Computed values

Compound, Case, Theory, Remark, Factor by which the forward reaction is faster with hydrogen than with deuterium at 125 °C, Factor by which the forward reaction is faster with hydrogen than with deuterium at 400 °C
O vacancy near the interface of SiO₂ on Si₀.₇₅Ge₀.₂₅(001) at the in-plane lattice constant of Si, "5.7 Å into the amorphous SiO2 from interface 1, total charge 0, reaction: Si-Si + HCl → Si-Cl + H-Si", r2SCAN + harmonic transition-state theory, "one path at one site in one model; an end point may not be fully relaxed; may include a change elsewhere in the stack; more than one step, with one saddle converged; the reactants have a lower arrangement; only H's modes are counted; no tunnelling; not checked against measurements", 2.4, 1.9